Computed values

We ran DD-PBE0 on HSE06 geometries on Fe on Ga's site next to a vacancy of N in wurtzite GaN (space group P63mc) (charge +2, spin 2, about Cs symmetry, nucleus: Ga with 4 N at 1.94 to 1.96 Å, 3.2 Å from the atom with the most spin, mean of 2 alike) (remark: the sign means little, as η is near 1) and found that its C_Q(⁶⁹Ga) is 5.71 MHz. When a gallium monovacancy complexed with a hydrogen interstitial in monoclinic gallium oxide (charge -1, spin 1/2, on the Ga site with 4 O at a mean 1.84 Å, about Cs symmetry, nucleus: Ga with 6 O at 1.95 to 2.05 Å, part of the defect, 3.66 Å from the atom with the most spin) is calculated with r2SCAN on HSE06 geometries, the C_Q(⁶⁹Ga) is 18.0 MHz and the ∫(ρ↑ − ρ↓) dV over the atom's Voronoi cell is 0.000 electrons.